NiCu2Al (space group No. 10), under biaxial strain of +2.4% in the (010) plane | LDA | calculated band gap 0.00 eV